glassy Hf$_2$Si$_2$N$_2$O$_5$, Nb$_\text{Hf}$ center; HSE (remark: this method failed its lab check in oxides; a learned potential made the glass); σ of ε(+1/0) − E$_{VBM}$ over sites 0.38 eV; σ of ε(0/-1) − E$_{VBM}$ over sites 0.22 eV
glassy arsenic-selenium-sulfur (33 at.% As, 53 at.% Se and 14 at.% S); r²SCAN+rVV10 (remark: a learned potential made the glass); high-frequency dielectric constant 7.73; static dielectric constant 11.0
glassy SiN$_{0.351}$ (2.586 g/cm3); r²SCAN+rVV10 (remark: a learned potential made the glass; this method failed its lab check; its conductivities tend to be low); κ at 300 K in the Allen-Feldman model 0.828 W/m·K; heat diffusivity at 300 K 0.448 mm²/s
glassy Si-Ba-Zr-O (cation ratio Si:Ba:Zr = 58:26:16); r²SCAN+rVV10 (remark: a learned potential made the glass); density ρ 3.762 g/cm3; Young's modulus 64.630 GPa; average number of nearest neighbors per cation 5.253; average bond length d$_{avg}$ 2.166 Å; formation energy -3.204 eV per atom
glassy antimony-selenium (18 at.% Sb and 82 at.% Se); r²SCAN+rVV10 (remark: a learned potential made the glass; this method failed its lab check; its conductivities tend to be low); κ at 300 K in the Allen-Feldman model 0.139 W/m·K; heat diffusivity at 300 K 0.108 mm²/s
amorphous Hf87Lu13 oxynitride with 31% N; r²SCAN+rVV10 (remark: a learned potential made the glass; this method failed its lab check; its conductivities tend to be low); AF thermal conductivity at 600 K 0.943 W/m·K
glassy Hf-Ga-Zr-O (cation ratio Hf:Ga:Zr = 67:27:6); r²SCAN+rVV10 (remark: a learned potential made the glass); harmonic vibrational heat capacity per unit mass at 100 K 0.130 J/(g K); harmonic vibrational heat capacity per unit mass at 150 K 0.194 J/(g K); harmonic vibrational heat capacity per unit mass at 200 K 0.245 J/(g K); harmonic vibrational heat capacity per unit mass at 250 K 0.283 J/(g K); harmonic vibrational heat capacity per unit mass at 300 K 0.310 J/(g K); harmonic vibrational heat capacity per unit mass at 400 K 0.346 J/(g K)
amorphous Si70N30 at 2.268 g/cm³; r²SCAN+rVV10 (remark: a learned potential made the glass); isotropic pressure -4.7 GPa